Computed values

crystal & space group & case & method & result \\
\hline
tetragonal Co$_8$Li$_3$ZnGe$_4$ & I4/mmm & - & DFT-HSE06 & formation energy per atom 0.21 eV/atom \\
orthorhombic Fe$_2$Co$_3$PtNi$_2$ & Pmm2 & - & OFR2 & net magnetization 1.56 μB/atom \\
hexagonal GdAgGe & P6$_3$/mmc & - & DFT-PBEsol & calculated E$_{gap}$ 0.00 eV \\
cubic Li$_3$GaN$_2$ & Ia$\bar{3}$ & -3% (110) biaxial strain, out-of-plane dimension fixed & DFT-r2SCAN & electron effective mass 0.38 m_e \\